DFT results

[HSE06-D3(BJ)//r²SCAN+rVV10] α-cristobalite SiO2(101) with 4.9 single silanols per nm², etch step (*O)3Hf(OH) + HF(g) → (*O)3HfF + H2O(g) (HF replacing OH; Hf in place of the reacting Si atom), 1.63 nm² cell: calculated thin-slab bandgap (before the etch step, surface states included) = 7.62 eV, vacuum-aligned HOMO level of the starting slab = -9.07 eV, pre-reaction lowest unoccupied energy level of the slab with respect to vacuum = -1.45 eV, calculated thin-slab band gap including surface states after the reaction step and removal of any gaseous product = 7.66 eV, highest occupied orbital energy ε_HOMO of the slab relative to E_vac (post-step, any volatile product removed) = -9.10 eV, lowest unoccupied energy level of the slab relative to vacuum after the reaction step and removal of any gaseous product = -1.44 eV
[HSE06-D3(BJ)//r²SCAN+rVV10] (111) surface of silicon with every outermost atom terminated by a single fluorine atom, etch step (*Si)2SiF2 + H2O(g) → (*Si)SiF2(OH) + *SiH (H2O breaking the Si-Si back bond; once the site has reacted with 1 F2), 1.15 nm² supercell (remark: an adsorbed atom starts beneath the surface; its k-points omit Γ, so the gap may be too wide; other bonds change too): calculated bandgap of the thin slab with surface states in the adsorbed-product configuration = 1.92 eV